- ordered Mg0.25Cd0.5Zn0.25O (R3m, #160): PET-OMat-S (machine-learned potential) V/N 15 Å3/atom
- CuTaTi (P4/nmm, #129): vdW-DF2 density of states within about 0.2 eV of the Fermi energy 1.012 states/eV per atom
- Ni4Cr (I4/m, #87), cell parameters taken from WNi4: DFT-r2SCAN avg. NN distance rNN 2.495 Å, mean distance between the chromium site and the 12 closest atoms 2.515 Å
- AgRhMg6 (I4/mmm, #139): PET-OMat-S (machine-learned potential) enthalpy of formation -0.2 eV/atom
- V3RuN (Pm-3m): DFT-PBEsol volumetric mass density 7.676 g cm⁻³, avg. NN distance rNN 2.095 Å, lattice parameter a 3.870 Å, mean distance between the ruthenium site and the 12 closest atoms 2.736 Å
- Al2GaBN4 (I-42m, #121), biaxially strained by -3% in the (001) plane, cell otherwise fixed: PET-OMAD-S (machine-learned potential) E_strained − E_unstrained 28.55 meV per atom, mean in-plane stress σ∥ (positive = tensile) -17.36 GPa
- Zr4GaC2S (P-6m2): SevenNet-0 (machine-learned potential) bulk modulus 133 GPa
- WB2 (R-3m): RPA@r2SCAN enthalpy of formation -0.3 eV/atom
- AlCo2Pt (I-4m2, #119): MACE-MPA-0 (machine-learned potential) C44 90.13 GPa, Hill-averaged Poisson ratio 0.340, longitudinal sound velocity vl (polycrystalline) 5.143 km/s, isotropic aggregate VS 2.531 km/s, θD from the mean sound velocity 361.9 K
- Sn2PbS2I2 (C2/m): SCAN+rVV10 V/N 34 Å3/atom
- Ti5NbC6 (P-3m1, #164): DFT-r2SCAN lattice parameter a 3.083 Å, lattice parameter c 15.07 Å, volumetric mass density 5.414 g cm⁻³, avg. NN distance rNN 2.171 Å, minimum distance from C to its nearest neighbors 2.159 Å, longest C–X distance (X = first-shell neighbor) 2.207 Å
- WHf2VC4 (Pmmm, #47): DFT-HSE06 density of states within about 0.2 eV of the Fermi energy 0.335 states/eV per atom